| formula | space group | functional | remark | ΔE (vs. P6222 phase) [meV per atom] |
|---|---|---|---|---|
| tungsten digermanide | #139 | RPA@r²SCAN | - | -90.20 |
| cristobalite silicon(IV) oxide | #92 | non-SCC DFTB (tight binding) | - | -1.74 |
| tantalum digermanide | #139 | WC | doubtful: it includes the strain energy of another functional's geometry | 43.98 |